According to vdW-DF3-opt1, Au4Cu (I4/mmm) (remark: doubtful: the k-mesh, or the interpolation on it, may be too coarse) has a density of states within about 0.4 eV of the Fermi level of 0.264 states/eV per atom.
At the PBEsol level, ZnAg₂Pt₆ (Fmmm, #69) shows a density of states within about 0.4 eV of the Fermi level of 0.894 states/eV per atom.
According to PBEsol, the (001) surface of Sb5Se8 (F-43m) (5.8 Å film) has a density of states within about 0.2 eV of the Fermi level of 0.348 states/eV per atom.
According to r²SCAN+rVV10, AlPtMnTi (1 1 0) (F-43m, #216) (4.2 Å film) (remark: doubtful) has a work function of 4.41 eV.
At the TPSSh level, InCdLiTe₂Se (P1, #1) shows a volume of 31.6 Å³/atom.
According to HSE06, a gallium-for-indium substitution (GaIn) in silver indium selenide (R-3m, #166) (1 in 7) has a density of states within about 0.4 eV of the Fermi level of 0.167 states/eV per atom.
At the PET-OMat-S (machine-learned potential) level, Rh8Al7Sb (Fd-3m) (far pair) shows an interaction energy of the pair (negative for attraction) of -0.173 eV.
According to HSE06, Ti substituting for V (8-fold site) in V3Ag2 (I4/mmm) (1 in 15) has a density of states within about 0.4 eV of the Fermi level of 0.597 states/eV per atom.